[LAK on r2SCAN geometries] amorphous In-Zn-O with In:Zn = 1:5, O atom (bonded to 1 In and 3 Zn; 2.89 Å from the defect) (the higher in coupling of 2 such) at an O vacancy holding one H (charge +1; as H on metal; the missing O was bonded to 1 In and 4 Zn; nearest metals Zn at 1.8 Å, Zn at 2.2 Å, In at 2.2 Å, Zn at 2.6 Å and Zn at 2.7 Å) (remark: such values missed their lab check; a learned potential made the glass): C_Q (e²qQ/h) of ¹⁷O = 1.79 MHz
[LAK on r2SCAN geometries] amorphous In-Ga oxide (In:Ga = 1:5), O atom (bonded to 3 Ga at 1.84 to 1.93 Å), defect-free, quenched sample 2 (remark: such values missed their lab check; a learned potential made the glass): C_Q (e²qQ/h) of ¹⁷O = 5.64 MHz
[HSE06 on r2SCAN geometries] amorphous Ga2O3, O atom (bonded to 3 Ga; 3.53 Å from the defect) at an O vacancy (charge +2; the missing O was bonded to 4 Ga; nearest metals Ga at 1.9 Å, Ga at 2.1 Å, Ga at 2.4 Å, Ga at 2.6 Å and Ga at 3.1 Å) (remark: such values missed their lab check; a learned potential made the glass): C_Q (e²qQ/h) of ¹⁷O = 6.31 MHz
[LAK on r2SCAN geometries] amorphous In₂O₃, O atom (bonded to 4 In at 2.13 to 2.41 Å), no defects, quench #4 (remark: such values missed their lab check; a learned potential made the glass): C_Q (e²qQ/h) of ¹⁷O = -0.97 MHz
[HSE06 on r2SCAN geometries] low-density amorphous structure of InGaZnO₄ at 4.75 grams per cubic centimetre, O atom (bonded to 1 Ga and 2 Zn; 3.73 Å from the defect) at interstitial H (charge -1; as a hydroxyl; nearest metals Ga at 2.4 Å, Ga at 2.5 Å, Zn at 2.5 Å, Zn at 3.2 Å and In at 3.4 Å) (remark: such values missed their lab check; a learned potential made the glass; metals trap two of the electrons, and in HSE06 such forms are almost never as stable as charge +1; includes a lasting rearrangement of the glass): C_Q (e²qQ/h) of ¹⁷O = 5.67 MHz
[LAK on r2SCAN geometries] amorphous In-Zn oxide (In:Zn = 2:1), O atom (bonded to 3 In; 3.40 Å from the defect) at interstitial H (charge +1; as a hydroxyl; nearest metals Zn at 2.3 Å, In at 2.6 Å, In at 2.7 Å, In at 2.8 Å and In at 2.8 Å) (remark: such values missed their lab check; a learned potential made the glass): C_Q (e²qQ/h) of ¹⁷O = 4.39 MHz
[HSE06 on r2SCAN geometries] amorphous InGaZnO_x (In/Ga/Zn molar ratio 1/1/2), O atom (bonded to 1 In, 1 Ga and 2 Zn; 3.96 Å from the defect) at interstitial H (charge +1; as a hydroxyl; nearest metals In at 2.5 Å, In at 2.6 Å, Zn at 2.7 Å, In at 2.8 Å and Zn at 2.8 Å) (remark: such values missed their lab check; a learned potential made the glass): C_Q (e²qQ/h) of ¹⁷O = 2.70 MHz
[r2SCAN meta-GGA] amorphous InGaZnO_x (In/Ga/Zn molar ratio 4/1/1), O atom (bonded to 3 In at 2.04 to 2.08 Å), no defects, quench #1 (remark: such values missed their lab check; a learned potential made the glass): C_Q (e²qQ/h) of ¹⁷O = 4.94 MHz, electric-field-gradient (EFG) asymmetry η = 0.48
[r2SCAN meta-GGA] amorphous In-Ga-Zn oxide (In:Ga:Zn = 3:1:2), O atom (bonded to 2 In and 2 Zn; 2.81 Å from the defect) at an O vacancy holding two H (charge 0; as two H on metals; the missing O was bonded to 1 In, 1 Ga and 2 Zn; nearest metals Zn at 1.9 Å, Ga at 1.9 Å, Zn at 2.2 Å, In at 2.8 Å and Ga at 3.4 Å) (remark: such values missed their lab check; a learned potential made the glass): C_Q (e²qQ/h) of ¹⁷O = -1.17 MHz, electric-field-gradient (EFG) asymmetry η = 0.82
[r2SCAN with semicore states] amorphous In-Zn-O with In:Zn = 5:1, O atom (bonded to 4 In at 2.13 to 2.24 Å), no defects, quench #2 (remark: such values missed their lab check; a learned potential made the glass): C_Q (e²qQ/h) of ¹⁷O = 2.03 MHz
[HSE06 on r2SCAN geometries] amorphous InGaZnO_x (In/Ga/Zn molar ratio 2/1/1), O atom (bonded to 1 In and 2 Ga; 3.60 Å from the defect) at an O vacancy holding one H (charge -1; as H on metal; the missing O was bonded to 3 In and 1 Zn; nearest metals Ga at 1.6 Å, In at 1.7 Å, In at 2.4 Å, Zn at 3.0 Å and In at 3.6 Å) (remark: such values missed their lab check; a learned potential made the glass; metals trap two of the electrons, and in HSE06 such forms are almost never as stable as charge +1): C_Q (e²qQ/h) of ¹⁷O = 6.21 MHz
[HSE06 on r2SCAN geometries] amorphous InGaZnO_x (In/Ga/Zn molar ratio 1/1/4), O atom (bonded to 1 In and 3 Zn at 1.94 to 2.13 Å), no defects, quench #2 (remark: such values missed their lab check; a learned potential made the glass): C_Q (e²qQ/h) of ¹⁷O = -2.66 MHz
[LAK on r2SCAN geometries] amorphous In-Ga-O with In:Ga = 1:2, O atom (bonded to 3 Ga; 3.60 Å from the defect) at an O vacancy holding one H (charge +1; as H on metal; the missing O was bonded to 4 Ga; nearest metals Ga at 1.8 Å, Ga at 2.0 Å, Ga at 2.2 Å, Ga at 2.2 Å and Ga at 3.3 Å) (remark: such values missed their lab check; a learned potential made the glass): C_Q (e²qQ/h) of ¹⁷O = 5.79 MHz
[LAK on r2SCAN geometries] amorphous InGaZnO_x (In/Ga/Zn molar ratio 3/1/1), O atom (bonded to 2 In and 1 Ga at 1.89 to 2.24 Å), no defects, quench #1 (remark: such values missed their lab check; a learned potential made the glass): C_Q (e²qQ/h) of ¹⁷O = 3.62 MHz
[r2SCAN meta-GGA] amorphous InGaZnO_x (In/Ga/Zn molar ratio 4/2/3), O atom (bonded to 1 In, 1 Ga and 1 Zn; 3.73 Å from the defect) at an O vacancy (charge 0; the missing O was bonded to 2 In and 2 Zn; nearest metals In at 2.1 Å, Zn at 2.1 Å, Zn at 2.6 Å, In at 3.2 Å and In at 3.5 Å) (remark: such values missed their lab check; a learned potential made the glass; it may ionize in a larger cell; includes a lasting rearrangement of the glass): C_Q (e²qQ/h) of ¹⁷O = 4.76 MHz, electric-field-gradient (EFG) asymmetry η = 0.84
[r2SCAN meta-GGA] amorphous InGaZnO_x (In/Ga/Zn molar ratio 10/1/1), O atom (bonded to 3 In and 1 Zn at 1.99 to 2.24 Å), no defects, quench #4 (remark: such values missed their lab check; a learned potential made the glass): C_Q (e²qQ/h) of ¹⁷O = 1.76 MHz, electric-field-gradient (EFG) asymmetry η = 0.66